DFT results

* sapphire (Al₂O₃), Va_O–N_O, charge 0, spin 1/2, about C1 symmetry, nucleus: Al with 5 O at 1.84 to 1.94 Å, 3.39 Å from the atom with the most spin: HSE06 hybrid DFT (remark: the isotropic part lacks core polarization) smallest-magnitude principal value of the ²⁷Al hyperfine tensor 167 MHz, ²⁷Al principal hyperfine constant Aii (middle in magnitude) 167 MHz, largest-magnitude principal component of A(²⁷Al) 209 MHz
* wurtzite AlN (P6₃mc), point defect Va_Al, charge 0, spin 3/2, about C3v symmetry, nucleus: Al with 4 N at 1.86 to 1.91 Å, 3.13 Å from the atom with the most spin, mean of 3 alike: HSE06 hybrid DFT (remark: the isotropic part lacks core polarization) smallest-magnitude principal value of the ²⁷Al hyperfine tensor -6.16 MHz, ²⁷Al principal hyperfine constant Aii (middle in magnitude) -6.97 MHz, largest-magnitude principal component of A(²⁷Al) -7.28 MHz
* monoclinic ZrO₂, point defect Al_Zr, charge 0, spin 1/2, about C1 symmetry, nucleus: Al with 6 O at 1.86 to 2.11 Å, part of the defect, 2.11 Å from the atom with the most spin: HSE06 hybrid DFT (remark: a lower, rearranged state exists; the isotropic part lacks core polarization) smallest-magnitude principal value of the ²⁷Al hyperfine tensor -13.5 MHz, ²⁷Al principal hyperfine constant Aii (middle in magnitude) -16.1 MHz, largest-magnitude principal component of A(²⁷Al) -16.1 MHz